| Compound | Symmetry | Method | Result |
|---|---|---|---|
| Ba2ScWO6 | C2/m | r2SCAN+U shifted to the HSE06 gap | static refractive index n(0) 2.22; high-frequency dielectric constant 4.94; RI at 589 nm 2.31; long-wavelength birefringence 0.117; refractive-index anisotropy at 589 nm 0.154; direct absorption edge (α = 1 μm⁻¹) 1.32 eV |
| C12H12Ag2N8Zn | P-42_1c, tetragonal | r2SCAN+rVV10 shifted to the HSE06 gap | static refractive index n(0) 1.78; high-frequency dielectric constant 3.16; RI at 589 nm 1.81; long-wavelength birefringence 0.015; refractive-index anisotropy at 589 nm 0.010; V_d 31 |